{"compound": "MgSi", "space_group": "No. 11", "system": "dilute Sc impurity", "method": "r²SCAN", "heat of solution of Sc on Mg's site [eV]": -1.62, "heat of solution of Sc on Mg's site at saturation [eV]": 0.12, "change of volume by one atom of Sc on Mg's site [Å³]": -2.0}